Calculated properties

With HSE06 hybrid DFT, we obtain for TaCoB₂ in Pnma (r2SCAN structure, axes b < a < c) a ρ₀λ product along a (constant mean free path approximation) of 59.1 ×10⁻¹⁶ Ω m², a (ρ₀λ)_b, constant mean free path of 35.5 ×10⁻¹⁶ Ω m², a (ρ₀λ)_c, constant mean free path of 27.2 ×10⁻¹⁶ Ω m² and a resistivity times electron mean free path (same λ for all states, from the directional mean of the conductivity) of 36.6 ×10⁻¹⁶ Ω m². With r2SCAN + SOC, we obtain for Ba₂Bi in I4/mmm (r2SCAN structure) (remark: without dispersion, so weakly bound layers or chains may lie too far apart) a ρ₀λ product along a (constant mean free path approximation) of 43.2 ×10⁻¹⁶ Ω m², a (ρ₀λ)_c, constant mean free path of 639 ×10⁻¹⁶ Ω m² and a resistivity times electron mean free path (same λ for all states, from the directional mean of the conductivity) of 62.7 ×10⁻¹⁶ Ω m². With HSE06 hybrid DFT, we obtain for Ag₂BiO₃ in Pnna (r2SCAN structure, axes a < b < c) (remark: its Fermi surface is small, so slight doping could change this greatly) a ρ₀λ product along a (constant mean free path approximation) of 416 ×10⁻¹⁶ Ω m², a (ρ₀λ)_b, constant mean free path of 123 ×10⁻¹⁶ Ω m², a (ρ₀λ)_c, constant mean free path of 425 ×10⁻¹⁶ Ω m² and a resistivity times electron mean free path (same λ for all states, from the directional mean of the conductivity) of 233 ×10⁻¹⁶ Ω m². Calculations on MoSi2-type Ti₂Pd in I4/mmm (r2SCAN structure) with DFT (PBEsol) yield a ρ₀λ product along a (constant mean free path approximation) of 10.3 ×10⁻¹⁶ Ω m², a (ρ₀λ)_c, constant mean free path of 13.3 ×10⁻¹⁶ Ω m² and a resistivity times electron mean free path (same λ for all states, from the directional mean of the conductivity) of 11.2 ×10⁻¹⁶ Ω m².